DFT results

## Co2PdPtFe8 (space group C2/m)
DFT (r2SCAN) results
density of states within about 0.4 eV of the Fermi level: 0.675 states/eV per atom
spin polarisation near the Fermi level: -62.67 %
shear modulus (Hill average): 57.81 GPa
Young's modulus (Hill average): 156.8 GPa
largest spin moment on one atom: 2.958 μB
Poisson's ratio (Hill average): 0.357

## Ta2WNbSe8 (space group P-6m2)
rev-vdW-DF2 results
density of states within about 0.4 eV of the Fermi level: 0.555 states/eV per atom

## In5AlP2As4 (space group P4mm), +1% uniaxial strain along [110]
WC results
density of states within about 0.4 eV of the Fermi level: 0.457 states/eV per atom

## WMo2TiSe8 (space group P3m1), +2.4% uniaxial strain along [11-20]
BEEF-vdW results
density of states within about 0.4 eV of the Fermi level: 0.198 states/eV per atom
energy relative to the unstrained cell: 4.844 meV/atom
uniaxial stress, positive in tension: 2.851 GPa

## Zr10CrW (space group P-1), -0.8% biaxial strain in the (001) plane
DFT-PBEsol results
density of states within about 0.4 eV of the Fermi level: 1.351 states/eV per atom
energy relative to the unstrained cell: 1.342 meV/atom
mean in-plane stress, positive in tension: -1.302 GPa

## CuVO3 (space group Im-3), -1% biaxial strain in the (001) plane
DFT (r2SCAN) results
density of states within about 0.4 eV of the Fermi level: 0.484 states/eV per atom
energy relative to the unstrained cell: 3.163 meV/atom
mean in-plane stress, positive in tension: -5.101 GPa

## WMo2CrC4 (space group Pmm2), Pmm2 order with 67% unlike pairs
DFT (r2SCAN) results
density of states within about 0.4 eV of the Fermi level: 0.240 states/eV per atom
energy relative to the Pmm2 order with 44% unlike pairs: 6.621 meV/atom

## CoAl6 (space group R-3m), no spin
DFT (r2SCAN) results
density of states within about 0.4 eV of the Fermi level: 0.479 states/eV per atom

## WV3S4Te4 (space group P-6m2)
r²SCAN+D3(BJ) results
density of states within about 0.4 eV of the Fermi level: 0.351 states/eV per atom
spin polarisation near the Fermi level: -14.49 %
largest spin moment on one atom: 1.252 μB

## ordered Zr0.5Ti0.5N (space group C2), -4.5% biaxial strain in the (010) plane
HSEsol results
density of states within about 0.4 eV of the Fermi level: 0.287 states/eV per atom

## Hf2Nb3MoN6 (space group Amm2)
DFT (r2SCAN) results
density of states within about 0.4 eV of the Fermi level: 0.326 states/eV per atom

## Pd8SbP2 (space group C2/m), +1.5% biaxial strain in the (100) plane
DFT (r2SCAN) results
density of states within about 0.4 eV of the Fermi level: 0.384 states/eV per atom
energy relative to the unstrained cell: 5.264 meV/atom
mean in-plane stress, positive in tension: 3.501 GPa

## Ni2Cu5 (space group C2/c)
DFT (r2SCAN) results
density of states within about 0.4 eV of the Fermi level: 0.685 states/eV per atom

## Mn2Pd3Al (space group P4mm), no spin
DFT (LDA) results
density of states within about 0.4 eV of the Fermi level: 1.435 states/eV per atom

## RuPtAl2 (space group Fmm2)
mBEEF results
density of states within about 0.4 eV of the Fermi level: 0.225 states/eV per atom

## Al9Y3N2 (space group P-3m1)
hybrid DFT (HSE06) results
density of states within about 0.4 eV of the Fermi level: 0.361 states/eV per atom

## Co3Ni5B8 (space group Cm)
DFT (r2SCAN) results
remark: doubtful: the average over energy may be far from the value at the Fermi level itself, and can even change the other way
density of states within about 0.4 eV of the Fermi level: 0.469 states/eV per atom

## TaNb11 (space group Immm)
BEEF-vdW results
density of states within about 0.4 eV of the Fermi level: 1.460 states/eV per atom

## Ag3CuBr8 (space group R-3m), at 2 GPa
DFT-PBEsol results
density of states within about 0.4 eV of the Fermi level: 0.797 states/eV per atom

## Zr4GaB (space group P4/mcc), at 10 GPa
DFT-PBEsol results
density of states within about 0.4 eV of the Fermi level: 0.970 states/eV per atom

## Hg5Cd2Te7 (space group R-3m)
DFT (r2SCAN) results
density of states within about 0.4 eV of the Fermi level: 0.466 states/eV per atom

## orthorhombic SrMoO3
EV93 results
density of states within about 0.4 eV of the Fermi level: 0.391 states/eV per atom

## Hf4CoNi3Si4 (space group Pmm2)
HISS results
density of states within about 0.4 eV of the Fermi level: 0.206 states/eV per atom

## TaVZr2Se8 (space group P-1)
rVV10 results
density of states within about 0.4 eV of the Fermi level: 0.455 states/eV per atom
spin polarisation near the Fermi level: 50.53 %
largest spin moment on one atom: 1.614 μB